slab model of the orthorhombic Pca21 HfO2 (111) surface (free-standing, 2 cation layers), polar axis c, with 4 × (O replaced by 2 F) on each face per 45 Å² cell by r2SCAN+rVV10 (remark: not checked against measurements; it may have no barrier to the lower form; only metastable; the k-mesh can miss a band edge) → ionisation energy (polarization's positive face) 9.51 eV, ionisation energy (polarization's negative face) 9.92 eV, electron affinity (polarization's positive face) 4.55 eV, electron affinity (polarization's negative face) 4.97 eV, theoretical band gap (counting any surface states) 4.95 eV